Compound  Space group  System  Theory  Remark  Result  measured
In (indium metal)  Cmce  (001) face, film 12.6 angstroms in thickness  PBEsol  doubtful  electronic density of states near the Fermi level (within about 0.2 eV) 0.371 states/eV per atom  -
ordered SnS$_{1.5}$Te$_{0.5}$  R$\bar{3}$m  neutral H interstitial (H$_\text{i}$), supercell size: 24 atoms, reference: pure elements  PBEsol  -  E$_f$ 0.11 eV  -
NbTaTi$_2$Si$_8$  C222  -  PBEsol  -  crystallographic density D$_x$ 5.842 g/cc; avg. NN distance r$_{NN}$ 2.533 Å; unit-cell parameter a 8.245 Å; b-axis length 8.574 Å; c-axis length 4.779 Å; average distance from Nb to its 10 nearest neighbors 2.682 Å  -
Y$_2$O$_3$ (yttrium sesquioxide)  -  thin film exposing the (100) face, film thickness ~11 Å  HSE06@PBE  -  EA 1.39 eV  -
Ta6GaPb  Pm-3  neutral Ga vacancy, 32-atom cell, from the pure elements  PET-OMat-S (machine-learned potential)  -  E$_f$ 4.06 eV  -
Ni$_2$LaP$_2$  I4/mmm  -  PBEsol  -  formation energy from the elements -1.08 eV/atom  -
VNbO$_5$  Pmn2$_1$  (100) face, film 3.7 angstroms in thickness  r2SCAN  -  VBM depth below vacuum 7.37 eV  -
Co$_2$Mn  P$\bar{3}$m1  (0001) face, film 6.0 angstroms in thickness  WC  doubtful: it includes the strain energy of another functional's geometry  specific surface energy 2.50 J m⁻²  -
CaO (burnt lime)  -  -  PBE  doubtful: it includes the strain energy of another functional's geometry  formation energy from the elements -2.94 eV/atom  formation enthalpy = -635.09 kJ/mol (lime, 298 K, calorimetry)
ZnLi$_6$Cl$_8$  Fm$\bar{3}$m  neutral antisite Zn on the Li sublattice (ZnLi), 30 atoms per supercell  PBEsol+D3  doubtful  net spin magnetisation per cell 0.000 Bohr magnetons; highest spin magnetic moment among all atomic sites 0.000 Bohr magnetons  -
Mo$_2$W  Fmmm  (001) face, film 6.7 angstroms in thickness  PBEsol  -  specific surface energy 3.25 J m⁻²  -
ordered Sn$_{0.25}$Si$_{0.25}$Ge$_{0.5}$  I$\bar{4}$2d  (110) face, hydrogen-terminated film, 6.3 Å thick  GLLB-SC  -  calculated band-gap energy 2.13 eV  -